First-principles data

crystal  case  functional  remark  result
single Cl atom on RuSi (CsCl type) (110) terminated by both Ru and Si, with 14.4 preadsorbed F per nm²  simulation cell of 0.97 nm² in the surface plane  r2SCAN+rVV10//rev-vdW-DF2  the same calculation in rev-vdW-DF2 missed its lab check on clean surfaces; the surface itself rearranges; the layer rearranges into a lower form than its reference; an adsorbed state may be short-lived; the layer has a lower arrangement that the search missed; the search may have missed a lower arrangement of the layer; may include a further rebuilding of the surface; the layer is metastable  energy of adsorption (negative = exothermic) -2.12 eV
IrCl(CO)$_{3}$/IrAl(110) adsorption system (Al/Ir-terminated, 2.0 CH$_{3}$CH(CH$_{2}$)CH$_{3}$/nm² preadsorbed)  simulation cell of 1.02 nm² in the surface plane  r2SCAN+rVV10//rev-vdW-DF2  the same calculation in rev-vdW-DF2 missed its lab check on clean surfaces; a bond is so stretched that an adsorbate may be little more than its pieces; an adsorbed state may be short-lived; it may split as it lands  energy of adsorption (negative = exothermic) -4.05 eV
EtSH adsorbed on bare monoclinic ZrO2(001)  molecular adsorption, coverage 0.93 nm⁻²  RPBE-D3//r2SCAN+rVV10  not checked against measurements; the surface is metastable, as it has a lower form; at best metastable, as a reacted form is lower in r2SCAN+rVV10  adsorption energy, defined as E(adsorbate/surface) − E(surface) − E(free adsorbate) -0.93 eV
NF3 adsorbed on hydroxylated β-Ga2O3(010), with 5.8 terminal OH and 5.8 bridging OH per nm²  coverage 0.73 per nm², intact  HSE06-D3//r2SCAN+rVV10  not checked against measurements; at best metastable, as a reacted form is lower in r2SCAN+rVV10  adsorption energy, defined as E(adsorbate/surface) − E(surface) − E(free adsorbate) -0.19 eV
Rh(acac)3 adsorbed on Rh(111) precovered with 15.9 Zn per nm²  1.57 nm² cell, acac: acetylacetonate  optB88-vdW//rev-vdW-DF2  the same calculation in rev-vdW-DF2 missed its lab check on clean surfaces  energy of adsorption (negative = exothermic) -0.71 eV
octafluorocyclobutane adsorbed on Si(111), with one CH3 on each top Si atom  molecular adsorption, coverage 0.87 nm⁻²  HSE06-D3//r2SCAN+rVV10  not checked against measurements  adsorption energy, defined as E(adsorbate/surface) − E(surface) − E(free adsorbate) -0.21 eV
HF* on Si-terminated tetragonal WSi$_{2}$(112) with F* preadsorbed at 12.1 nm⁻²  simulation cell of 1.24 nm² in the surface plane  r2SCAN+rVV10//rev-vdW-DF2  the same calculation in rev-vdW-DF2 missed its lab check on clean surfaces; the surface itself rearranges; an adsorbed state may be short-lived; the layer has a lower arrangement that the search missed; the search may have missed a lower arrangement of the layer; may include a further rebuilding of the surface  energy of adsorption (negative = exothermic) -0.43 eV; change in adsorption energy relative to the clean surface (positive = weaker binding) -0.12 eV
AlH(CH$_{3}$)$_{2}$/NiAl(110) adsorption system (Al/Ni-terminated, precovered with 22.4 Ni atoms nm⁻²)  simulation cell of 0.94 nm² in the surface plane  rev-vdW-DF2  this method missed its lab check on clean surfaces; the surface itself rearranges; the program warned about an electronic state; the layer rearranges into a higher form than its reference, and a lower one may exist; an adsorbed state may be short-lived; it may split as it lands  energy of adsorption (negative = exothermic) -2.73 eV; change in adsorption energy relative to the clean surface (positive = weaker binding) -0.95 eV